DFT results

| formula | symmetry | functional | result | lab value |
|---|---|---|---|---|
| Al2CaGa2Ir | #51 | r2SCAN meta-GGA | 450 nm reflectance 60 %; 550 nm reflectance 57 %; 633 nm reflectance 54 %; 650 nm reflectance 53 % | - |
| AlF6InMn | #149 | r2SCAN+U shifted to the HSE06 gap | static index of refraction (electronic only) 1.56; high-frequency dielectric constant 2.44; refractive index at a wavelength of 589 nm 1.59; birefringence Δn at long wavelengths 0.020; optical anisotropy Δn (589 nm) 0.026; Vd 27 | - |
| BaSnZn | #187 | r2SCAN meta-GGA | Fermi-level DOS including spin-orbit effects 0.29 per eV per atom | - |
| BaC2CdO6 | #148 | r2SCAN meta-GGA | E_form -1.95 eV atom⁻¹ | - |
| SrLa2Ag2Al7 | R-3m | r2SCAN meta-GGA | Bader partial charge averaged over Sr sites 1.35 e; Bader partial charge averaged over La sites 1.11 e; Bader partial charge averaged over Ag sites -1.27 e; Bader partial charge averaged over Al sites -0.15 e | - |
| Ir3Ta | #194 | r2SCAN meta-GGA | bare conduction-electron plasma energy Ep 5.06 eV; lowest of the three principal unscreened plasma energies 4.58 eV; solar absorptivity of the opaque material 45 %; T_vis of a 10 nm film 16 %; bandwidth of hyperbolic dispersion 0.00 eV; average interband ε₂ between 800 and 2500 nm 23 | - |
| ZnIn2S4 | P63mc | r2SCAN+rVV10 | E_hull 79 meV/atom; E_coh per atom 3.51 eV atom⁻¹; crystallographic density Dx 4.42 g/cm^3 | ZnIn2S4 (layered hexagonal): density = 4.38 g/cm³ |
| HfPd6Sb | P4/mmm | r2SCAN meta-GGA | Fermi-level DOS projected onto Hf 5d orbitals (per eV per Hf atom) 0.43; Fermi-level DOS projected onto Pd 4d orbitals (per eV per Pd atom) 0.32; Fermi-level DOS projected onto Sb 5s orbitals (per eV per Sb atom) 0.024; Fermi-level DOS projected onto Sb 5p orbitals (per eV per Sb atom) 1.01 | - |